Simulation summary

SnSiO4 (space group P-421m), (100) surface, 6.8 Å film by DFT-LDA => conduction band minimum below the vacuum level 6.11 eV
InCl, (001) film, approx. thickness 9 Å, Ag instead of the outermost In by DFT (PBE) => conduction band minimum below the vacuum level 3.88 eV
SiGe (space group C2/m), (001) surface, 6.7 Å film, hydrogen-capped by DFT (r2SCAN) => conduction band minimum below the vacuum level 3.46 eV
tetragonal GeS2 (space group I-42d), (110)-oriented surface, t_film = 9.8 Å by HSE06@PBE => conduction band minimum below the vacuum level 4.29 eV